[r2SCAN] Mg3IrPt2In3 in P-62m: nearest-neighbour bond length d(Ir–In) = 2.71 Å, nearest-neighbour bond length d(Pt–In) = 2.75 Å, nearest-neighbour bond length d(Mg–Pt) = 2.88 Å
[r2SCAN] Ir2La3 in No. 164: worst-axis resistivity scaling figure of merit ρ0 × λ = 19.5 ×10⁻¹⁶ Ω m²
[r2SCAN] Li6Ce2UN6 in P-31m: electronic density of states N(EF) with SO coupling = 0.49 per eV per atom
[r²SCAN+U+rVV10] CoS2O6F2 in No. 147: elastic constant C15 = -0.1 GPa
[r2SCAN] RuCr2Nb3 in No. 123: ⟨ε2^inter⟩ (800–2500 nm) = 34
[r2SCAN] TlSm2 in No. 59: average Bader volume per Sm atom = 24.4 Å³, average Bader volume per Tl atom = 40.4 Å³
[HSE06] AcRhPbO in P4/nmm: bandgap calculated with spin–orbit coupling (SOC) = 0.00 eV
[r²SCAN+rVV10] CrSb3S8 in No. 166: nearest-neighbour bond length d(Cr–S) = 2.41 Å, nearest-neighbour bond length d(Sb–S) = 2.58 Å